DFT results

Q: What does DFT-r2SCAN give for ZrTi4Rh (space group C2/m, No. 12)?
A: The ρλ figure of merit along the worst transport axis is 28.4 ×10⁻¹⁶ Ω m².

Task: estimate the DFT-r2SCAN result for CaLaNiPd (space group Amm2, No. 38).
Answer: ρλ figure of merit along the worst transport axis 20.7 ×10⁻¹⁶ Ω m²

Q: What does DFT-r2SCAN give for ZrNiSb (space group Pnma, No. 62)?
A: The ρλ figure of merit along the worst transport axis is 30.4 ×10⁻¹⁶ Ω m².

Task: estimate the DFT-r2SCAN result for Sr2Rh4InSb3 (space group P-4m2, No. 115).
Answer: ρλ figure of merit along the worst transport axis 24.4 ×10⁻¹⁶ Ω m² and transport spin polarization 11 %

Task: estimate the DFT-r2SCAN result for FeNi2Pt6 (space group Fmmm).
Answer: ρλ figure of merit along the worst transport axis 10.8 ×10⁻¹⁶ Ω m² and transport spin polarization 38 %

Q: What does DFT-r2SCAN give for Pt4Ag (space group R-3m, No. 166)?
A: The ρλ figure of merit along the worst transport axis is 12.2 ×10⁻¹⁶ Ω m².

Q: What does DFT-r2SCAN give for Hf4Co2In4Sn (space group P2/m)?
A: The ρλ figure of merit along the worst transport axis is 42.4 ×10⁻¹⁶ Ω m².

Q: What does r2SCAN+U+rVV10 give for Na3Mn2Cl8 (space group C2/m, No. 12)?
A: The ρλ figure of merit along the worst transport axis is 112 ×10⁻¹⁶ Ω m² and the transport spin polarization is 100 %.

Q: What does DFT-r2SCAN give for ordered Hf0.5Ti0.5Zn2 (space group Pmmm, No. 47)?
A: The ρλ figure of merit along the worst transport axis is 28.4 ×10⁻¹⁶ Ω m².

Q: What does DFT-r2SCAN give for Mo2MnB2 (space group Immm, No. 71)?
A: The ρλ figure of merit along the worst transport axis is 11.6 ×10⁻¹⁶ Ω m² and the transport spin polarization is -25 %.

Task: estimate the DFT-r2SCAN result for Sc2SiSe (space group P4/mmm).
Answer: ρλ figure of merit along the worst transport axis 35.6 ×10⁻¹⁶ Ω m²

Task: estimate the DFT-r2SCAN result for Zr8Sn (space group I4/mmm).
Answer: ρλ figure of merit along the worst transport axis 17.5 ×10⁻¹⁶ Ω m²

Task: estimate the DFT-r2SCAN result for LaMg3Ru (space group P21/m).
Answer: ρλ figure of merit along the worst transport axis 36.4 ×10⁻¹⁶ Ω m²

Q: What does DFT-r2SCAN give for ThNiIn (space group P-62m, No. 189)?
A: The ρλ figure of merit along the worst transport axis is 32.8 ×10⁻¹⁶ Ω m².

Task: estimate the DFT-r2SCAN result for MgPt5P (space group P4/mmm, No. 123).
Answer: ρλ figure of merit along the worst transport axis 15.6 ×10⁻¹⁶ Ω m²

Q: What does DFT-r2SCAN give for Zr2TiNi2 (space group P4/mbm, No. 127)?
A: The ρλ figure of merit along the worst transport axis is 31.1 ×10⁻¹⁶ Ω m².